Simulation summary

formula  case  method  remark  ⁶⁷Zn C_Q [MHz]
amorphous InGaZnO4 cooled from the melt at 270 K/ps  Zn atom (bonded to 4 O at 1.89 to 2.08 Å), quenched structure 6, no defects  HSE06 on r²SCAN geometries  such values missed their lab check; a learned potential made the glass; the sign means little, as η is near 1  -35.6